Computed values

crystal	symmetry	case	theory	WF [eV]
Pd4Sn	I4/m	(121) surface	DFT-r2SCAN	4.87
Hf5Nb2C6O2(0001) surface	R-3m	-	DFT-r2SCAN	5.13
Y2W5O2	I4/mmm	(109) surface	r2SCAN+rVV10	4.24
TiGeSb	P4/nmm	(001) surface	DFT-r2SCAN	4.73
HfZr3N(010) surface	Pmn2_1	-	DFT-r2SCAN	3.48
Ir2Ga2Sn(110) surface	Pbcn	-	DFT-r2SCAN	4.34
Cu6AuO8(100) surface	Immm	-	DFT-r2SCAN	5.11
Ta4PtZn2	P6222	(20-23) surface	DFT-r2SCAN	4.27
ZnZr4N3(10-12) surface	P6_3/mmc	-	DFT-r2SCAN	3.01
Lu2CuAl3(21-31) surface	R-3m	-	DFT-r2SCAN	3.60
W2Cr3Ga(11-20) surface	P-3m1	-	DFT-r2SCAN	4.63
ZnAl7As8(110) surface	F-43m	-	DFT-r2SCAN	5.25